DFT results

Task: estimate the PBEsol result for grain-boundary F in fcc Cu, S11 (113)[1-10] symmetric tilt boundary (one segregated atom for every 0.85 nm² of boundary) (remark: the same calculation in r2SCAN missed its lab check).
Answer: segregation energy from a substitutional site in bulk Cu (negative if bound) (most stable site) -0.43 eV